phonons at Γ and the response to a field (r2SCAN+rVV10) run on NaSrHgBi (space group P4/nmm) finished: static permittivity, as AMSET was given it = 35.5, polar phonon's effective energy = 12 meV